Ti4In (Immm), (010) slab, 7.8 Å thick; TASK; D(E) averaged from about 0.2 eV below to about 0.2 eV above EF 1.349 states/eV per atom
La3Ir (Pnma), (100) surface, 11.0 Å film; HSE06 hybrid DFT; D(E) averaged from about 0.2 eV below to about 0.2 eV above EF 0.950 states/eV per atom
BaPb3, (0001) film, about 14 Å thick; HSE06 hybrid DFT; D(E) averaged from about 0.2 eV below to about 0.2 eV above EF 0.356 states/eV per atom
SrFeN2, (110)-oriented film, ~9 Å thick, indexed on the ordered crystal's axes, outermost N replaced by P; r2SCAN meta-GGA; D(E) averaged from about 0.2 eV below to about 0.2 eV above EF 0.513 states/eV per atom
SrLa5In4 (P4/mmm), (110) slab, 11.0 Å thick; HSE06 hybrid DFT; D(E) averaged from about 0.2 eV below to about 0.2 eV above EF 0.824 states/eV per atom
Ti2TaMn (P4/mmm); optB88-vdW; D(E) averaged from about 0.2 eV below to about 0.2 eV above EF 0.936 states/eV per atom; Fermi-surface average of vF 3.388 10⁵ m/s
CuZnBi (Cmcm), atomically thin sheet, 2-layer; r²SCAN+D3(BJ); D(E) averaged from about 0.2 eV below to about 0.2 eV above EF 0.243 states/eV per atom
RhCoPt2 (R-3m), (11-20) slab, 8.1 Å thick; HSE06 hybrid DFT; D(E) averaged from about 0.2 eV below to about 0.2 eV above EF 0.398 states/eV per atom; spin polarization near the Fermi level -46.22 %; max. atomic spin moment ms 2.438 μB
IrRh4, (110)-oriented film, thickness ≈ 8 Å, indexed as {210} in the underlying cubic cell, Co substituted for the outermost Rh; DFT (PBEsol); D(E) averaged from about 0.2 eV below to about 0.2 eV above EF 1.621 states/eV per atom; spin polarization near the Fermi level -25.13 %; max. atomic spin moment ms 1.854 μB
BaScP (P4/nmm), (100) slab, 10.5 Å thick; r2SCAN meta-GGA; D(E) averaged from about 0.2 eV below to about 0.2 eV above EF 1.152 states/eV per atom
CoNiCu3, (11-20) film, about 7 Å thick, with Pt for the outermost Co; r2SCAN meta-GGA; D(E) averaged from about 0.2 eV below to about 0.2 eV above EF 0.571 states/eV per atom; spin polarization near the Fermi level -33.70 %; max. atomic spin moment ms 1.931 μB
V5Al (Cmmm), (100) slab, 8.6 Å thick; HSE06 hybrid DFT; D(E) averaged from about 0.2 eV below to about 0.2 eV above EF 0.785 states/eV per atom
AgAuSn (F-43m), (110) slab, 13.6 Å thick; HSE06 hybrid DFT; D(E) averaged from about 0.2 eV below to about 0.2 eV above EF 0.376 states/eV per atom
MnHgSe2 (R-3m), (11-20) slab, 10.0 Å thick; HSE06 hybrid DFT; D(E) averaged from about 0.2 eV below to about 0.2 eV above EF 0.199 states/eV per atom; spin polarization near the Fermi level 73.55 %; max. atomic spin moment ms 3.977 μB
ZrTi2VN4 (R-3m), (11-20) surface, 4.5 Å film; DFT (PBEsol); D(E) averaged from about 0.2 eV below to about 0.2 eV above EF 0.588 states/eV per atom
Ac4CoCl5 (Immm); r²SCAN+rVV10; D(E) averaged from about 0.2 eV below to about 0.2 eV above EF 0.388 states/eV per atom